DFT results

Within DD-PBE0, Tl2PdClBr3 (space group Amm2) is found to have a theoretical highest occupied to lowest unoccupied eigenvalue gap of 2.534 eV.
The (11-20) surface plane of ordered Sc0.4In0.6N (space group No. 160) (3.5 Å film) was studied in r2SCAN+D3(BJ)-ATM+SOC, where its VBM depth below vacuum equals 4.5 eV.
Within r2SCAN meta-GGA, a neutral missing Ba atom (site 2 of 2) in BaPdTe (space group No. 187) (36-atom cell, from the pure elements) is found to have a defect formation energy of 3.8 eV.
A neutral missing Pb atom (next to 3 S and 3 Se) in Mg2Pb3S4Se (space group No. 12) (30-atom cell, from the pure elements) was studied in DFT-LDA (remark: doubtful: it includes the strain energy of another functional's geometry), where its defect formation energy equals 2.0 eV.
The (11-20) surface plane of HfN2Zn (space group No. 156) (4.8 Å film) was studied in r2SCAN+rVV10, where its E_vac − E_CBM equals 2.4 eV.
Within GGA-PBEsol, MoTa8V3 (space group No. 107) is found to have a cell volume per atom of 16 A^3/atom.
Within r2SCAN meta-GGA, a neutral missing Al atom in AlNb8 (space group No. 69) (36-atom cell) is found to have an average outward displacement of the defect's nearest neighbors of -0.014 Å and a largest displacement magnitude among host-lattice atoms of 0.156 Å.
Within r2SCAN meta-GGA, Y replacing Sc (site 2 of 3) in N8Sc6SnZn (space group No. 111) (1 in 12) is found to have a lattice parameter a of 4.919 Å, a c lattice constant of 9.630 Å, an average distance from the dopant site to its 4 nearest neighbors of 2.228 Å and a ΔV_atom/V_atom of 1.527 %.
A neutral Ti-on-Cu antisite (site 2 of 2) in Ti5Cu3 (space group P4/mmm) (32-atom cell, Cu-rich) was studied in DFT-LDA (remark: doubtful: it includes the strain energy of another functional's geometry), where its defect formation energy equals 0.5 eV.
Sb substituting for Bi in CaBi2O4 (space group C2/m) (1 in 8) was studied in r2SCAN+rVV10, where its ΔE_sub equals -0.4 eV.
The (001) surface plane of AgBiIn (space group No. 71) (5.9 Å film) was studied in r2SCAN meta-GGA, where its theoretical band-gap energy equals 0.0 eV.
Within PET-OMat-S (machine-learned potential), FeNiB (space group Pnma) is found to have a Voigt–Reuss–Hill shear modulus of 102.7 GPa, an isotropic Young's modulus in the Voigt–Reuss–Hill (VRH) scheme of 266.8 GPa and a Poisson's ratio (Voigt–Reuss–Hill average) of 0.299.